DFT results

Compound & Space group & Theory & Log moment slope with log volume & Hydrostatic bulk modulus [GPa] \\
\hline
VMn2Co5 intermetallic & I4/mmm & r2SCAN & 0.78 & 166 \\